DFT-PBEsol gives substitutional Pt on the Al site (site 2 of 2) in CaAl₂O₄ (P2₁/m, monoclinic) (with 12.5% platinum) a net spin magnetisation per cell of 1 μ_B and a highest spin moment of any atom of 0.508 μ_B.